{"formula": "theta-Al2O3", "sg": "C2/m", "case": "N on O's site next to a vacancy of Al, charge +1, spin 1/2, on the Al site with 4 O at a mean 1.77 Å and the O site with 3 Al at a mean 1.83 Å, about C1 symmetry, nucleus: O with 4 Al at 1.87 to 2.00 Å, 2.34 Å from the atom with the most spin", "xc": "DD-PBE0 on HSE06 geometries", "¹⁷O A_iso [MHz]": -11.2, "¹⁷O anisotropic hfi parameter (A∥ − a)/2 [MHz]": -4.06, "oxygen-17 quadrupole coupling constant (QCC) [MHz]": 2.48, "Voronoi spin population of the atom [electrons]": 0.020}